DFT results

| Compound | Symmetry | Theory | Theoretical band gap [eV] |
|---|---|---|---|
| CsRbGd₂O₄ | #187 | HSE06 | 4.44 |
| Zn2ScTi2TaO10 | Pbcm | r2SCANh | 3.86 |